TlSe-type InKS2 by hybrid DFT (HSE06) → formation energy -1.0 eV per atom
IrCo7Ti8 [I4/mmm] by hybrid DFT (HSE06) → density of states within about 0.4 eV of the Fermi level 0.394 states/eV per atom, spin polarisation near the Fermi level 59.63 %, largest spin moment on one atom 1.782 μB
SnGeSi4N8 [I-4], neutral native Ge interstitial (Ge_i), 28-atom cell, chemical potentials of the pure elements by DFT (r2SCAN) → formation energy 7.5 eV
Y2Cs2S3Te [P3m1] by DFT-PBEsol (remark: without LO-TO splitting) → highest zone-center phonon 280 cm⁻¹
Bi2Na5Cs [P3m1], (11-20) slab, thickness t = 10.9 Å by N12-SX → electron affinity 2.6 eV
CaY5Ru4 [P4/mmm], (101) surface, 10.0 Å film by DFT-PBEsol → surface energy 1.7 J/m²
FeTiSi [Pnma] by MACE-MPA-0 (machine-learned potential) (remark: without LO-TO splitting) → highest zone-center phonon 428 cm⁻¹
Pt4Mo5 [I4/mmm], neutral Mo-site vacancy (VMo) (next to 6 Mo and 6 Pt), 27-atom supercell, Mo-rich conditions by DFT-PBEsol → formation energy 2.5 eV